At the DFT-PBEsol level, a nanosheet of monoclinic SnVSe$_{4}$ (space group C2/m, No. 12) (thickness of 2 layers) shows a density of electronic states g(E) within roughly 0.2 eV on either side of the Fermi level of 0.476 states/eV per atom and a highest spin moment of any atom of 0.756 Bohr magnetons.